CCSD(T)//ωB97X-D3(BJ) predicts that OH⁻ formation from gaseous Sn(OH)3 by electron-induced ion-pair dissociation, leaving Sn(OH)2⁺ (remark: not checked against measurements) has a thermochemical reaction threshold ΔE(0 K) of 9.56 eV.

ωB97M-V//ωB97X-D3(BJ) predicts that the ionizing electron–Fe(CO)3(NH3) collision producing Fe(CO)2(NH3) + CO⁺ + 2e in the gas phase (remark: not checked against measurements; spin-contaminated) has a thermochemical reaction threshold ΔE(0 K) of 15.56 eV.

PBE0-D3(BJ)//ωB97X-D3(BJ) gives the gas-phase dissociative ionization e⁻ + Hf(MeCp)2Me(OMe) → Hf(MeCp)2Me⁺ + OCH3 + 2 e⁻ (remark: not checked against measurements) a thermochemical reaction threshold ΔE(0 K) of 9.83 eV.

B2GP-PLYP-D3(BJ)//ωB97X-D3(BJ) predicts that the reaction ZrCl3(OAc)(g) + e⁻ → ZrCl3⁻(g) + OAc(g) (remark: not checked against measurements; a ground state's spin is unsure; spin-contaminated) has a thermochemical reaction threshold ΔE(0 K) of 4.07 eV.

ωB97M-V//ωB97X-D3(BJ) gives the gas-phase dissociative electron attachment e⁻ + MoCl5(OMe2) → MoCl4(OMe2)⁻ + Cl (remark: not checked against measurements; far from the other functionals) a thermochemical reaction threshold ΔE(0 K) of -1.22 eV.

ωB97M-V//ωB97X-D3(BJ) predicts that the gas-phase dissociative ionization e⁻ + Se(iPr)2 → Se(iPr) + iPr⁺ + 2 e⁻ (remark: not checked against measurements) has a thermochemical reaction threshold ΔE(0 K) of 9.75 eV.

r²SCAN-D4//ωB97X-D3(BJ) gives the gas-phase dissociative ionization e⁻ + SiMe3(CH2tBu) → SiMe3 + CH2tBu⁺ (rearranged) + 2 e⁻ (remark: not checked against measurements) a thermochemical reaction threshold ΔE(0 K) of 9.88 eV.

PBE0-D3(BJ)//ωB97X-D3(BJ) gives Cl⁻ formation from gaseous GeFCl2 by electron-induced ion-pair dissociation, leaving GeFCl⁺ (remark: not checked against measurements) a thermochemical reaction threshold ΔE(0 K) of 9.01 eV.

CCSD(T)//ωB97X-D3(BJ) gives the gas-phase dissociative ionization e⁻ + SeCl(NHMe) → SeCl⁺ + NHMe + 2 e⁻ (remark: not checked against measurements) a thermochemical reaction threshold ΔE(0 K) of 11.85 eV.

PBE0-D3(BJ)//ωB97X-D3(BJ) gives the ionizing electron–SiCl2(AsH3) collision producing SiCl2 + AsH3⁺ + 2e in the gas phase (remark: not checked against measurements) a thermochemical reaction threshold ΔE(0 K) of 10.03 eV.

r²SCAN-D4//ωB97X-D3(BJ) predicts that the gas-phase DEA reaction e⁻ + RuO → Ru⁻ + O (remark: not checked against measurements; an atom's spin-orbit lowering may be too small) has a thermochemical reaction threshold ΔE(0 K) of 4.40 eV.

ωB97M-V//ωB97X-D3(BJ) gives Cl⁻ production by DEA to gas-phase TaF3Cl2 with TaF3Cl as the neutral fragment (remark: not checked against measurements) a thermochemical reaction threshold ΔE(0 K) of 0.53 eV.

r²SCAN-D4//ωB97X-D3(BJ) predicts that Cl⁻ production by DEA to gas-phase ICl2 with ICl as the neutral fragment (remark: not checked against measurements) has a thermochemical reaction threshold ΔE(0 K) of -2.30 eV.

CCSD(T)//ωB97X-D3(BJ) predicts that the gas-phase dissociative ionization e⁻ + TiCl(NMe2) → TiCl⁺ + NMe2 + 2 e⁻ (remark: not checked against measurements) has a thermochemical reaction threshold ΔE(0 K) of 10.83 eV.

PBE0-D3(BJ)//ωB97X-D3(BJ) gives the B(NH3) + Cl⁺ + 2e⁻ channel in the electron ionization of gas-phase BCl(NH3) (remark: not checked against measurements) a thermochemical reaction threshold ΔE(0 K) of 17.86 eV.

ωB97M-V//ωB97X-D3(BJ) gives the gas-phase ion-pair formation e⁻ + HfF4(py) → HfF4⁻ + pyridine⁺ + e⁻ (py: pyridine) (remark: not checked against measurements) a thermochemical reaction threshold ΔE(0 K) of 9.87 eV.